{"compound": "(0001) NiCu2 surface", "space_group": "P-3m1, trigonal", "system": "film thickness 12.2 Å", "method": "MS-B86bl", "remark": "doubtful", "electron work function [eV]": 4.79}
{"compound": "(10-10) Fe2Co2PtNi surface", "space_group": "P-3m1, trigonal", "system": "film thickness 14.0 Å", "method": "r²SCAN+rVV10", "electron work function [eV]": 4.26}
{"compound": "(11-20) ZrInSeS surface", "space_group": "R3m, rhombohedral", "system": "film thickness 5.4 Å", "method": "DFT (LDA)", "remark": "doubtful", "electron work function [eV]": 4.23}
{"compound": "(100) YRhNiB2C surface", "space_group": "I-4m2, tetragonal", "system": "film thickness 7.2 Å", "method": "DFT-HSE06", "electron work function [eV]": 4.10}